Formula  Space group  System  expt.  Functional  Calculated Eg^dir [eV]
ordered Hf0.25Zr0.25Ti0.5O2  Cm  [010] axis strained by -3%, remaining dimensions unchanged  -  PBEsol  3.466
WSSe  -  sheet  -  HSE03  2.071
Ba2 O6 Sn1 Ti1  P4/mmm  ε_biax = -1.5% in the (001) plane  -  LDA  3.066
rutile titanium(IV) oxide  -  -  smallest direct gap = 3.2 eV (rutile)  GFN1-xTB (tight binding)  1.492